Calculated properties

| crystal | space group | case | functional | density of states within about 0.4 eV of the Fermi level [states/eV per atom] | spin polarisation near the Fermi level [%] | net spin moment of the cell [μB] | largest spin moment on one atom [μB] |
|---|---|---|---|---|---|---|---|
| TiMo3C2N2 | P3m1, trigonal | B-for-C substitution (next to 3 Mo and 3 Ti), 1 out of 8 | HSE06 | 0.232 | -1.94 | 4.35 | 0.578 |